Computed values

| Formula | System | Theory | Remark | Result |
|---|---|---|---|---|
| clean Cu(111) surface | reaction C2H5S* → C2H5* + S* at a full inhibitor layer of diethyl disulfide (bound by Et2S2 → 2 C2H5S*; 2.7 per nm²), 1.48 nm² surface unit cell | transition-state theory on r2SCAN+rVV10 | this method missed its lab check on layers' densities and losses; with estimated vibrations | E$_{a}$(forward, 250 °C) in the Arrhenius rate law 1.13 eV; log10 of the forward pre-exponential factor (in s⁻¹) at 250 °C 13.1; log10[k₊ (s⁻¹)] for the forward reaction at 250 °C 2.2; log10(r$_{fwd}$ / s⁻¹) per site at 250 °C, reverse reaction neglected 2.2 |
| bare TiN(100) slab | reaction C4H7O2* → C3H7* + CO2 at a full inhibitor layer of butanoic acid (bound by nPrCOOH → C4H7O2* + ½ H2; 5.6 per nm²), 1.78 nm² surface unit cell | transition-state theory on rev-vdW-DF2//r2SCAN+rVV10 | r2SCAN+rVV10 missed its lab check on layers' densities and losses; a higher saddle may lie on the way; with estimated vibrations | E$_{a}$(forward, 250 °C) in the Arrhenius rate law 3.04 eV; log10[k₊ (s⁻¹)] for the forward reaction at 250 °C -16.0; base-10 logarithm of the reverse rate coefficient in s⁻¹ at 250 °C 7.1 |
| clean TiSi$_{2}$(001) with the C54 structure | reaction C4H9S* → C4H8 + SH* at a full inhibitor layer of butanethiol (bound by BuSH → C4H9S* + H*; 5.1 per nm²), 1.57 nm² surface unit cell | transition-state theory on rev-vdW-DF2//r2SCAN+rVV10 | r2SCAN+rVV10 missed its lab check on layers' densities and losses; the slab has a lower form; with estimated vibrations | E$_{a}$(forward, 250 °C) in the Arrhenius rate law 1.53 eV; log10[k₊ (s⁻¹)] for the forward reaction at 250 °C -1.1; base-10 logarithm of the reverse rate coefficient in s⁻¹ at 250 °C 7.9 |
| clean Mo(110) surface | reaction C7H15F3NSi* → CH2* + C6H13F3NSi* at a full inhibitor layer of (dimethylamino)dimethyl(3,3,3-trifluoropropyl)silane (bound by SiMe2(C2H4CF3)(NMe2) → SiC7H15NF3* + ½ H2; 2.0 per nm²), 1.54 nm² surface unit cell | transition-state theory on optB88-vdW//r2SCAN+rVV10 | r2SCAN+rVV10 missed its lab check on layers' densities and losses; the reference surface relaxed to a lower form; with estimated vibrations | E$_{a}$(forward, 250 °C) in the Arrhenius rate law 0.38 eV; log10[k₊ (s⁻¹)] for the forward reaction at 250 °C 9.4; log10(r$_{fwd}$ / s⁻¹) per site at 250 °C, reverse reaction neglected 9.4 |
| clean Pt(111) surface | reaction C4H9S* → C4H8 + SH* at a full inhibitor layer of butanethiol (bound by BuSH → C4H9S* + ½ H2; 5.4 per nm²), 1.67 nm² surface unit cell | transition-state theory on rev-vdW-DF2//r2SCAN+rVV10 | r2SCAN+rVV10 missed its lab check on layers' densities and losses; a higher saddle may lie on the way; the reference surface relaxed to a lower form; with estimated vibrations | E$_{a}$(forward, 250 °C) in the Arrhenius rate law 1.54 eV; log10[k₊ (s⁻¹)] for the forward reaction at 250 °C -1.9 |
| a-HfO$_{2}$ slab with 6.7 surface OH per nm² | reaction C6H4N3* + H* → benzotriazole at a full inhibitor layer of benzotriazole (bound by benzotriazole + OH* → C6H4N3* + H2O; 4.2 per nm²), 1.19 nm² surface unit cell | transition-state theory on optB88-vdW//r2SCAN+rVV10 | r2SCAN+rVV10 missed its lab check on layers' densities and losses; one patch of a glass that a learned potential made | E$_{a}$(forward, 250 °C) in the Arrhenius rate law 0.27 eV; log10[k₊ (s⁻¹)] for the forward reaction at 250 °C 9.8; base-10 logarithm of the reverse rate coefficient in s⁻¹ at 250 °C 11.4; E$_{a}$,des of the gaseous product at 250 °C (Arrhenius) 1.27 eV; log10 k in s⁻¹ for the product desorption step at 250 °C 5.2 |
| clean Ru(0001) surface | reaction C4H11OSi* → CH2* + C3H9OSi* at a full inhibitor layer of methoxytrimethylsilane (bound by SiMe3(OMe) → SiC4H11O* + ½ H2; 2.5 per nm²), 1.57 nm² surface unit cell | transition-state theory on r2SCAN+rVV10 | this method missed its lab check on layers' densities and losses; an unconfirmed saddle; some of the layer's molecules broke further as it was packed; with estimated vibrations | E$_{a}$(forward, 250 °C) in the Arrhenius rate law 0.23 eV; log10 of the forward pre-exponential factor (in s⁻¹) at 250 °C 13.5; log10[k₊ (s⁻¹)] for the forward reaction at 250 °C 11.3; log10(r$_{fwd}$ / s⁻¹) per site at 250 °C, reverse reaction neglected 11.3 |
| a-Al$_{2}$O$_{3}$ slab with 7.2 surface OH per nm² | reaction C8H11O3Si* + H* → C8H12O3Si at a full inhibitor layer of trimethoxy(phenyl)silane (bound by SiPh(OMe)3 + H* → SiC8H11O2* + CH4O; 1.8 per nm²), 1.11 nm² surface unit cell | transition-state theory on optB88-vdW//r2SCAN+rVV10 | r2SCAN+rVV10 missed its lab check on layers' densities and losses; one patch of a glass that a learned potential made; the slab has a lower form | E$_{a}$(forward, 250 °C) in the Arrhenius rate law 0.49 eV; log10[k₊ (s⁻¹)] for the forward reaction at 250 °C 8.2; base-10 logarithm of the reverse rate coefficient in s⁻¹ at 250 °C 12.7; E$_{a}$,des of the gaseous product at 250 °C (Arrhenius) 1.54 eV; log10 k in s⁻¹ for the product desorption step at 250 °C 5.3 |
| clean W(110) surface | reaction C8H20NSi* → CH2* + C7H18NSi* at a full inhibitor layer of (tert-butyl)(dimethylamino)dimethylsilane (bound by SiMe2(tBu)(NMe2) → SiC8H20N* + ½ H2; 2.0 per nm²), 1.48 nm² surface unit cell | transition-state theory on rev-vdW-DF2//r2SCAN+rVV10 | r2SCAN+rVV10 missed its lab check on layers' densities and losses; with estimated vibrations | E$_{a}$(forward, 250 °C) in the Arrhenius rate law 0.41 eV; log10[k₊ (s⁻¹)] for the forward reaction at 250 °C 9.1; log10(r$_{fwd}$ / s⁻¹) per site at 250 °C, reverse reaction neglected 9.1 |
| bare Rh(111) | reaction C5H14NSi* → CH2* + C4H12NSi* at a full inhibitor layer of (dimethylamino)trimethylsilane (bound by SiMe3(NMe2) → SiC5H14N* + ½ H2; 2.0 per nm²), 0.99 nm² cell | transition-state theory on r2SCAN+rVV10 | this method missed its lab check on layers' densities and losses; r2SCAN+rVV10's magnetism here may be an artefact; with estimated vibrations | E$_{a}$(forward, 250 °C) in the Arrhenius rate law 0.25 eV; log10 of the forward pre-exponential factor (in s⁻¹) at 250 °C 13.0; log10[k₊ (s⁻¹)] for the forward reaction at 250 °C 10.6; log10(r$_{fwd}$ / s⁻¹) per site at 250 °C, reverse reaction neglected 10.6 |
| bare TiC(100) slab | reaction C4H9S* → C4H8 + SH* at a full inhibitor layer of butanethiol (bound by BuSH → C4H9S* + H*; 2.5 per nm²), 1.21 nm² surface unit cell | transition-state theory on r2SCAN+rVV10 | this method missed its lab check on layers' densities and losses | E$_{a}$(forward, 250 °C) in the Arrhenius rate law 1.35 eV; log10 of the forward pre-exponential factor (in s⁻¹) at 250 °C 14.5; log10[k₊ (s⁻¹)] for the forward reaction at 250 °C 1.5; log10 of the prefactor of desorption of the gaseous product in s⁻¹ at 250 °C 15.7 |
| NH$_{2}$/NH-terminated amorphous Si$_{3}$N$_{4}$ (4.3 NH$_{2}$/nm², 4.3 NH/nm²) | reaction C9H22NO3Si* → C9H20O3Si + NH2* at a full inhibitor layer of (3-aminopropyl)triethoxysilane (bound by APTES → SiC9H22NO3* + H*; 1.7 per nm²), 1.16 nm² surface unit cell | transition-state theory on HSE06-D3(BJ)//r2SCAN+rVV10 | r2SCAN+rVV10 missed its lab check on layers' densities and losses; its edge-sharing tetrahedra may be unusually reactive; one patch of a glass that a learned potential made; the slab has a lower form | E$_{a}$(forward, 250 °C) in the Arrhenius rate law 2.80 eV; log10[k₊ (s⁻¹)] for the forward reaction at 250 °C -14.5; base-10 logarithm of the reverse rate coefficient in s⁻¹ at 250 °C -10.5; E$_{a}$,des of the gaseous product at 250 °C (Arrhenius) 1.15 eV; log10 k in s⁻¹ for the product desorption step at 250 °C 8.7 |
| hydroxylated wurtzite ZnO(0001), with 5.6 bridging OH per nm² | reaction C4H9S* → C4H8 + SH* at a full inhibitor layer of butanethiol (bound by BuSH + OH* → C4H9S* + H2O; 5.5 per nm²), 1.44 nm² cell | transition-state theory on r2SCAN+rVV10 | this method missed its lab check on layers' densities and losses; the polar slab has an unscreened field | E$_{a}$(forward, 250 °C) in the Arrhenius rate law 2.66 eV; log10 of the forward pre-exponential factor (in s⁻¹) at 250 °C 14.1; log10[k₊ (s⁻¹)] for the forward reaction at 250 °C -11.6; base-10 logarithm of the reverse rate coefficient in s⁻¹ at 250 °C -5.3; E$_{a}$,des of the gaseous product at 250 °C (Arrhenius) 0.31 eV; log10 of the prefactor of desorption of the gaseous product in s⁻¹ at 250 °C 15.9 |
| OH-terminated hexagonal La$_{2}$O$_{3}$(0001) at a coverage of 10.0 OH nm⁻² | reaction C4H9S* + H* → BuSH at a full inhibitor layer of butanethiol (bound by BuSH + OH* → C4H9S* + H2O; 5.8 per nm²), 1.20 nm² surface unit cell | transition-state theory on HSE06-D3(BJ)//r2SCAN+rVV10 | r2SCAN+rVV10 missed its lab check on layers' densities and losses; the slab has a lower form; the surface has many forms, and lower ones may exist | E$_{a}$(forward, 250 °C) in the Arrhenius rate law 0.80 eV; log10[k₊ (s⁻¹)] for the forward reaction at 250 °C 5.1; base-10 logarithm of the reverse rate coefficient in s⁻¹ at 250 °C 12.1; E$_{a}$,des of the gaseous product at 250 °C (Arrhenius) 0.83 eV; log10 k in s⁻¹ for the product desorption step at 250 °C 9.9 |
| w-CoO(0001) with a bridging OH density of 5.7 × 10¹⁴ cm⁻² (Co native oxide model) | reaction C6H11O* + H* → C6H12O at a full inhibitor layer of 3-hexyne (bound by hexyne + H* → C6H11*; 2.8 per nm²), 1.40 nm² surface unit cell | transition-state theory on rev-vdW-DF2//r2SCAN+rVV10 | r2SCAN+rVV10 missed its lab check on layers' densities and losses; the saddle may be that of another motion; this method nearly closes the oxide's gap | E$_{a}$(forward, 250 °C) in the Arrhenius rate law 1.49 eV; log10[k₊ (s⁻¹)] for the forward reaction at 250 °C -0.7; base-10 logarithm of the reverse rate coefficient in s⁻¹ at 250 °C 11.3 |
| bare Pnma-NiSi(010) (b < a, c) | reaction C5H14NSi* → CH2* + C4H12NSi* at a full inhibitor layer of (dimethylamino)trimethylsilane (bound by SiMe3(NMe2) → SiC5H14N* + ½ H2; 0.9 per nm²), 1.13 nm² surface unit cell | transition-state theory on optB88-vdW//r2SCAN+rVV10 | r2SCAN+rVV10 missed its lab check on layers' densities and losses; the slab has a lower form; with estimated vibrations | E$_{a}$(forward, 250 °C) in the Arrhenius rate law 1.83 eV; log10[k₊ (s⁻¹)] for the forward reaction at 250 °C -4.3; log10(r$_{fwd}$ / s⁻¹) per site at 250 °C, reverse reaction neglected -4.3 |